Computed values

With B3LYP-D4/C-PCM with no outer waters, we obtain for the dication [Zr(C<sub>4</sub>H<sub>4</sub>O<sub>5</sub>)(H<sub>2</sub>O)<sub>5</sub>]²⁺ in water (distorted capped trigonal prismatic, singlet, ligand bound by 1 alcohol O and 1 carboxyl O, protonated at carboxyl O; ligand, in any protonation state: L-malate) a bond length from Zr to the ligand's alcohol O of 1.981 Å, a Zr–O_carboxyl bond distance of 2.120 Å, a r<sub>min</sub>(Zr–O<sub>water</sub>) of 2.193 Å and a longest Zr–O(H2O) bond of 2.277 Å.